Computed values

With scalar-relativistic LDA, we obtain for the bromine–osmium neutral-atom pair in isolation (collision: head-on, energy: CM frame, electronic state: lowest found) (remark: not checked against measurements) an apsis of the collision at 300 eV of 0.923 angstrom, an apsis of the collision at 1000 eV of 0.684 angstrom and an apsis of the collision at 3000 eV of 0.506 angstrom.